{"formula": "Zr2TiVSb2", "sg": "P-4m2", "xc": "r2SCAN", "density ρ [g/cm³]": 7.25, "E_hull (compound itself excluded from the hull) [meV atom⁻¹]": 6, "cohesion energy [eV/atom]": 4.95, "total DOS at the Fermi energy [per eV per atom]": 0.52}
{"formula": "CdZnSi2As4", "sg": "I-4", "xc": "r2SCAN+rVV10", "density ρ [g/cm³]": 4.94, "E_hull (compound itself excluded from the hull) [meV atom⁻¹]": 11, "cohesion energy [eV/atom]": 3.33}
{"formula": "BaPd2P2", "sg": "P4/mmm", "xc": "r2SCAN+rVV10", "density ρ [g/cm³]": 6.66, "E_hull (compound itself excluded from the hull) [meV atom⁻¹]": -10, "cohesion energy [eV/atom]": 4.55, "total DOS at the Fermi energy [per eV per atom]": 0.20}
{"formula": "hexagonal nickel antimonide", "xc": "r2SCAN+rVV10", "density ρ [g/cm³]": 8.85, "cohesion energy [eV/atom]": 4.13, "total DOS at the Fermi energy [per eV per atom]": 0.42, "expt.": "density 8.74 g/cm³ (breithauptite, X-ray density)"}
{"formula": "NaCaI3", "sg": "Pnma", "xc": "r2SCAN+rVV10", "density ρ [g/cm³]": 4.00, "E_hull (compound itself excluded from the hull) [meV atom⁻¹]": 35, "cohesion energy [eV/atom]": 3.20}
{"formula": "CaRhSn2", "sg": "Cmcm", "xc": "r2SCAN", "density ρ [g/cm³]": 7.11, "cohesion energy [eV/atom]": 4.21, "total DOS at the Fermi energy [per eV per atom]": 0.35}
{"formula": "LaB2N3", "sg": "Fdd2", "xc": "r2SCAN", "density ρ [g/cm³]": 4.40, "cohesion energy [eV/atom]": 6.37}
{"formula": "MgZn2-type YTc2", "xc": "r2SCAN", "density ρ [g/cm³]": 8.60, "E_hull (compound itself excluded from the hull) [meV atom⁻¹]": -135, "cohesion energy [eV/atom]": 5.72, "total DOS at the Fermi energy [per eV per atom]": 1.14}
{"formula": "Ta3VRu2", "sg": "Cmmm", "xc": "r2SCAN+rVV10", "density ρ [g/cm³]": 14.27, "E_hull (compound itself excluded from the hull) [meV atom⁻¹]": -63, "cohesion energy [eV/atom]": 7.62, "total DOS at the Fermi energy [per eV per atom]": 0.37}
{"formula": "In2HSe3I", "sg": "Cm", "xc": "r2SCAN+rVV10", "density ρ [g/cm³]": 4.85, "E_hull (compound itself excluded from the hull) [meV atom⁻¹]": 69, "cohesion energy [eV/atom]": 2.91}
{"formula": "sodium lanthanum titanate", "sg": "R32", "xc": "r2SCAN", "density ρ [g/cm³]": 5.10, "cohesion energy [eV/atom]": 6.45}
{"formula": "PbHgF4", "sg": "R-3m", "xc": "r2SCAN", "density ρ [g/cm³]": 8.54, "E_hull (compound itself excluded from the hull) [meV atom⁻¹]": 6, "cohesion energy [eV/atom]": 3.22}
{"formula": "ThMn2AlSi2", "sg": "Cmmm", "xc": "r2SCAN", "density ρ [g/cm³]": 7.18, "E_hull (compound itself excluded from the hull) [meV atom⁻¹]": 118, "cohesion energy [eV/atom]": 4.65, "total DOS at the Fermi energy [per eV per atom]": 0.49}
{"formula": "Rh3InPbSe2", "sg": "R-3m", "xc": "r2SCAN", "density ρ [g/cm³]": 9.65, "E_hull (compound itself excluded from the hull) [meV atom⁻¹]": -10, "cohesion energy [eV/atom]": 4.27, "total DOS at the Fermi energy [per eV per atom]": 0.05}
{"formula": "NaGaBr3", "sg": "R-3", "xc": "r2SCAN", "density ρ [g/cm³]": 3.57, "cohesion energy [eV/atom]": 2.84}
{"formula": "LiFeP", "sg": "P4/nmm", "xc": "r2SCAN", "density ρ [g/cm³]": 3.71, "E_hull (compound itself excluded from the hull) [meV atom⁻¹]": -35, "cohesion energy [eV/atom]": 3.81, "total DOS at the Fermi energy [per eV per atom]": 0.11}